Computed values

3C-SiC (F4̄3m, no. 216), Er_Si center, q = -1, n_def = 1 × 10²⁰ cm⁻³, no scattering by free carriers
functional: r2SCAN + T-matrix and Boltzmann transport
remark: this method missed its lab check on dopants that give free carriers; the defect's scattering is probably a little low
lattice thermal conductivity at 200 K: 202 W/(m K)
lattice thermal conductivity at 400 K: 143 W/(m K)
lattice thermal conductivity at 600 K: 109 W/(m K)